First-principles data

According to HSE, an orthorhombic Al2BaSe4(010) slab [Cccm] (top layer a half layer of Ba, then Se, from the bulk band edges) has an electron affinity of 0.64 eV.
At the HSE level, a triclinic ZrCaGeO5(100) slab [P-1] (top layer Ca, then O, from the bulk band edges) shows an electron affinity of -0.24 eV.
At the HSE level, the (001) surface of MgHg3Se4 [I-42m] (ending in half a plane of Hg over 2 Se, from the bulk band edges) shows an electron affinity of 5.11 eV.
According to r²SCAN, a triclinic LiNaCO3(011) slab [P1] (top layer Li, then Li2O, from the bulk band edges) has an electron affinity of 0.43 eV.